Simulation summary

Compound & Space group & Theory & Result \\
\hline
lithium zinc phosphide & Cmc21 & HSE06 & frequency of the highest optical mode at Γ in the computed cell 361.8 cm⁻¹ \\
ZrRuSb & F-43m & PET-MAD-S 1.6 (machine-learned potential) & frequency of the highest optical mode at Γ in the computed cell 182.5 cm⁻¹ \\
Rb2PdClF2Br & Amm2 & HSE06 & frequency of the highest optical mode at Γ in the computed cell 494.0 cm⁻¹; ΔE_mix vs. Amm2 Rb2PdF3Br and Amm2 Rb2PdCl3Br 10.89 meV atom⁻¹ \\
ScInGeAl & P-1 & PET-OMat-S (machine-learned potential) & frequency of the highest optical mode at Γ in the computed cell 264.1 cm⁻¹ \\
SrCaHgGe & I-4m2 & r²SCAN & frequency of the highest optical mode at Γ in the computed cell 177.3 cm⁻¹; ΔE_mix vs. Fm-3m Sr2HgGe and Fm-3m Ca2HgGe 12.11 meV atom⁻¹ \\
CuPtCd4 & P4/mmm & PET-OMAD-S (machine-learned potential) & frequency of the highest optical mode at Γ in the computed cell 171.9 cm⁻¹; ΔE_mix vs. Fm-3m PtCd2 and Fm-3m CuCd2 5.428 meV atom⁻¹ \\
LiCu2VSe2S2 & P2 & PBEsol & frequency of the highest optical mode at Γ in the computed cell 464.9 cm⁻¹; ΔE_mix vs. P-42m LiCu2VSe4 and P-42m LiCu2VS4 -2.831 meV atom⁻¹; Voigt–Reuss–Hill shear modulus 12.58 GPa; E_VRH 32.62 GPa; Poisson's ratio (Hill) 0.296; longitudinal wave velocity of the polycrystalline aggregate 3.345 km/s \\
ordered Sn0.125Ge0.125Si0.75 & Pm & LDA & frequency of the highest optical mode at Γ in the computed cell 501.4 cm⁻¹; ΔE_mix vs. Pmm2 GeSi3 and Pmm2 SnSi3 9.305 meV atom⁻¹ \\